[PBE0@PBE] orthorhombic Si₂GeO₆ (C222), (001) in-plane biaxial strain of -2.4%: calculated energy gap = 7.31 eV
[PBE0@PBE] W3MoO12 (Amm2), -1.2% uniaxial strain along [010]: calculated energy gap = 2.60 eV
[LAK] H2TaNbS6 (R3): calculated energy gap = 0.00 eV
[HSE] monoclinic CaMgZn₄As₄ (P2/m), +0.75% shear deformation between [100] and [010]: calculated energy gap = 0.76 eV